Computed values

Mo3W4N7 (P-6m2), (11-20) plane strained biaxially by -2.4% by r²SCAN -> strain perpendicular to the (11-20) plane 1.777 %